4H-SiC, input structure: variant 1 in space group P63mc; GGA-PBEsol (remark: doubtful: it includes the strain energy of another functional's geometry); energy difference ΔE with respect to the R3m phase -1.00 meV per atom